Ga$_{2}$AuLa$_{3}$ in P4/mmm; DFT-r2SCAN; a-axis length 3.703 Å; cell length c 11.74 Å; crystal density 7.771 g/cm^3; mean nearest-neighbour distance 3.260 Å; minimum atomic pair distance r$_{min}$ 3.251 Å